Calculated properties

formula; case; functional; remark; result
Ta(NH)Cl2 adsorbed on the N termination of epsilon-TaN(10-11); -; rev-vdW-DF2; some starts fell apart, so it may be short-lived; "shortest bond from adsorbate Ta to surface N 2.11 Å; shortest bond from adsorbate Ta to surface Ta 2.75 Å; shortest bond from adsorbate Cl to surface Ta 2.56 Å; shortest bond from adsorbate N to surface Ta 2.18 Å; longest Ta-Cl bond length within the adsorbate 2.44 Å; Ta-N bond length within the adsorbate 2.03 Å"
TaCl5 adsorbed on amorphous Si3N4 with 4.3 NH2 and 4.3 NH per nm²; coverage 0.86 per nm², intact; r2SCAN+rVV10; "one small patch, and a learned potential made the glass; the surface is metastable, as it has a lower form; a bond of the surface opens"; "shortest bond from adsorbate Ta to surface N 2.02 Å; shortest hydrogen bond (N-H···Cl, from the surface's H to the acceptor) 2.17 Å; largest change in Ta-Cl bond length on adsorption 0.160 Å"